Calculated properties

| formula | space group | lab value | functional | remark | result |
|---|---|---|---|---|---|
| body-centered tetragonal zinc oxide | - | ZnO (P63mc): Grüneisen parameter = 0.81; ZnO (hexagonal, P63mc): linear thermal expansion coefficient = 4 10⁻⁶/K (single crystal, whisker) | r²SCAN, quasi-harmonic to first order | - | r²SCAN orientation-averaged coefficient of linear thermal expansion at 300 K 3.4 10⁻⁶/K; r²SCAN mean coefficient of linear thermal expansion (CLTE) between 300 and 1000 K 4.8 10⁻⁶/K; Grüneisen γ (300 K, r²SCAN) 0.49; constant-volume thermal pressure coefficient at 300 K from the r2SCAN functional 1.31 MPa/K |
| NbSiSb | P4/nmm | - | r2SCAN meta-GGA | - | width of the energy window where the principal components of Re ε differ in sign 0.00 eV; CIELAB chroma C*_ab 6; L* colour parameter 76; a* (+ red, − green) 0.00; b* (yellowness/blueness) -6; smallest eigenvalue of the plasma frequency tensor 2.32 eV |
| GeOF2 | C2/c | - | HSE06 hybrid DFT | - | theoretical E_gap 4.56 eV |
| layered perovskite strontium pyroniobate | Cmc2_1 | static permittivity = 42 (at 100 kHz) | r2SCAN meta-GGA | - | total (electronic + ionic) dielectric constant 48.8 |
| delafossite YCuO2 | R-3m | - | r2SCAN meta-GGA | - | avg. screening shift (O 1s) 1.51 eV |
| LaAgSe2 | P-42_1m | - | HSE06 hybrid DFT | - | theoretical smallest valence-to-conduction band separation at the same k-point 1.90 eV |
| TiTa2O6 | P4_2/mnm | - | r²SCAN+U | without LO-TO splitting | top zone-centre optical mode 816 1/cm |
| PbBi3 | R-3m | - | r²SCAN+rVV10 | - | ρ_calc 10.14 g cm⁻³; energy relative to competing phases 39 meV per atom; atomization energy per atom 2.65 eV per atom; total density of states (TDOS) at E_F 0.49 per eV per atom |